Simulation summary

crystal  space group  system  method  remark  E − E_rutile [meV/atom]
TaO2  Fm-3m  -  HSE  doubtful: it includes the strain energy of another functional's geometry  352.7
cotunnite-type calcium hydride  -  -  SevenNet-0 (machine-learned potential)  -  -121.6
PbO2  Fm-3m  -  LDA  doubtful: it includes the strain energy of another functional's geometry  69.52
rutile-type palladium(II) fluoride  #136  starting from orthorhombic Pnnm  HSE12s  doubtful: it includes the strain energy of another functional's geometry  0.99